Simulation summary

## InGaAlP3 [P3m1]
PBEsol results
lowest zone-center optical phonon frequency (negative if imaginary): 57.15 cm⁻¹